PBE run on ZrMoS3Te (P3m1), V substituting for Zr, 1 in 4 (remark: doubtful: it includes the strain energy of another functional's geometry) finished: energy of substitution = 0.81 eV
PBEsol run on ordered Ga0.25Al0.75N (P3m1), substitutional Zn impurity at the Ga site (Zn_Ga), 1 in 4 finished: energy of substitution = 2.51 eV
PBE run on germanium (P-3m1), substitutional Si atom (Si_Ge), under -2% of biaxial strain in the (0001) plane, 1 in 36 finished: energy of substitution = 0.07 eV
PBE+D3(BJ) run on Ba4Se3S5 (P1), As substituting for S (site 4 of 5), 1 in 15 (remark: doubtful: it includes the strain energy of another functional's geometry) finished: energy of substitution = 1.73 eV